First-principles data

crystal	symmetry	method	average volume per atom [Å³/atom]
FrAu₂CuS₂	No. 12	r2SCAN	30